Computed values

Crystal & Symmetry & Functional & Result \\
\hline
Ta₃AlB₈ & P6/mmm, No. 191 & DFT-r2SCAN & density 10.09 g/cm3; energy relative to competing phases 87 meV per atom; cohesive energy 6.94 eV atom⁻¹; DOS at EF 0.23 per eV per atom \\
ZnBe₃Te₄ & P4̄3m, No. 215 & DFT-r2SCAN & density 5.19 g/cm3; energy relative to competing phases 16 meV per atom; cohesive energy 3.22 eV atom⁻¹ \\
RuBe₄ & I4/m, No. 87 & DFT-r2SCAN & density 4.89 g/cm3; energy relative to competing phases 131 meV per atom; cohesive energy 4.51 eV atom⁻¹; DOS at EF 0.20 per eV per atom \\
ordered Mg₀.₅Hg₀.₅Se & Pmn2₁, No. 31 & DFT-r2SCAN & density 5.73 g/cm3; energy relative to competing phases 16 meV per atom; cohesive energy 2.66 eV atom⁻¹ \\